Q: What does r2SCAN give for Ti3VN2 in Imma?
A: The density of states within about 0.4 eV of the Fermi level is 0.565 states/eV per atom and the energy of mixing from Ti2N and V2N in the P42/mnm structure is 1.345 meV/atom.

Task: estimate the SevenNet-0 (machine-learned potential) result for a neutral ytterbium monovacancy (12-fold site) in Yb₃Cu₄Si₄ in C2/m (33-atom supercell, referenced to the pure elements).
Answer: defect formation energy 2.99 eV

Task: estimate the r2SCAN result for a palladium atom occupying a nickel lattice site in MgIrNiGa in F4̄3m (site fraction 1/8).
Answer: substitution energy -0.69 eV

Q: What does r2SCAN+rVV10 give for LaNi₂SbN in Cmcm?
A: The volume is 16.1 Å³/atom.

Q: What does r2SCAN+SOC give for Sc substituting for Nb in CaNb2Ir2 in I4/mmm (1 in 10) (remark: doubtful: it includes the strain energy of another functional's geometry)?
A: The substitution energy is -0.91 eV.

Task: estimate the PBEsol+DMFT result for the (110) surface of Mn2FeGe in F-43m (4.0 Å film).
Answer: calculated band gap 0.00 eV

Q: What does rVV10 give for Ga substituting for Hg in HgAlSCl in P3m1 (1 in 9)?
A: The lattice constant a is 3.617 Å, the lattice constant c is 9.187 Å, the mean distance from the doped site to its 12 nearest neighbours is 3.663 Å and the change in volume per atom is -1.373 %.

Q: What does PBEsol give for MnAgZn in P4/nmm?
A: The lowest optical phonon at the zone centre (negative if imaginary) is 79.47 cm⁻¹.

Q: What does HSEsol give for a tantalum atom occupying a niobium lattice site in Nb₂Ga₃Al₃ in P4̄m2 (site fraction 1/8)?
A: The calculated gap between filled and empty levels is 0.000 eV.

Task: estimate the PBEsol result for the (010) facet of KCNS in Pbcm (13.1 Å thin film).
Answer: electron affinity 1.89 eV

Task: estimate the MACE-MPA-0 (machine-learned potential) result for a hydrogen atom occupying an oxygen lattice site (4-fold site) in orthorhombic LaYO₃ in Pnma (site fraction 1/24).
Answer: substitution energy 4.54 eV

Q: What does r2SCAN+rVV10 give for a gold atom occupying a germanium lattice site in GeClBr in Pmn2₁ (site fraction 1/8) (remark: doubtful)?
A: The net spin moment of the cell is 0.001 μB and the largest spin moment on one atom is 0.000 μB.

Task: estimate the r2SCAN result for a potassium atom occupying a rubidium lattice site (4-fold site) in Rb₂PdO₂ in Cmc2₁ (site fraction 1/12).
Answer: substitution energy -0.18 eV

Task: estimate the HSE06 result for a tellurium atom occupying a sulfur lattice site (site 2 of 3) in wurtzite-stannite Cu₂MnSiS₄ (site fraction 1/16).
Answer: calculated widest gap near the Fermi level 2.288 eV, calculated gap between filled and empty levels 2.288 eV, net spin moment of the cell 20 μB and largest spin moment on one atom 4.483 μB

Task: estimate the r2SCAN result for TlHgInCl₆ in P312.
Answer: mean electron mass 0.81 m_e

Task: estimate the r2SCAN result for the (112̄0) facet of MgZn₂SSe₂ in P3m1 (6.0 Å thin film).
Answer: surface energy 0.48 J/m2